Simulation summary

V_O + 2 H near the a-HfO$_{2}$/a-Al$_{2}$O$_{3}$ interface, 0.1 Å into the amorphous Al2O3 from interface 1 by DFT (r2SCAN) (remark: one site in one model; the passivant doesn't stay bonded at the defect; this method missed its lab check) -> O–H interatomic distance, q = +4 0.970 angstrom, harmonic O–H stretching wavenumber in charge state +4 3678 cm-1, anharmonic O-H stretch wavenumber, charge state +4 3488 cm-1, harmonic O–deuterium stretch wavenumber, q = +4 2678 cm-1, anharmonic O-D LVM wavenumber, q = +4 2577 cm-1